DFT results

PdNb₂S₆, two-dimensional crystal, -1% biaxial strain in its plane by rev-vdW-DF2 -> work function Φ 5.82 eV
HfPtSe₃Te, two-dimensional crystal, +0.8% biaxial strain in its plane by PBEsol (remark: doubtful) -> work function Φ 4.58 eV
NbMoS₄, two-dimensional crystal by r2SCAN -> work function Φ 6.17 eV
Ga₂SeTe₂, two-dimensional crystal by PBEsol (remark: doubtful) -> work function Φ 5.36 eV
CoMoS₂Se₂, two-dimensional crystal, -1.5% uniaxial strain in its plane, at right angles to a shortest lattice vector by PBE -> work function Φ 4.89 eV
V₂S₃Se, two-dimensional crystal, on the lattice of Sn2S3Se by LDA (remark: doubtful) -> work function Φ 5.77 eV
Sn₃S₄Se₂, two-dimensional crystal, on the lattice of Mo3S4Se2 by PBE (remark: doubtful) -> work function Φ 5.08 eV
WTiSe₃Te, two-dimensional crystal, -0.75% biaxial strain in its plane by PBE (remark: doubtful) -> work function Φ 5.42 eV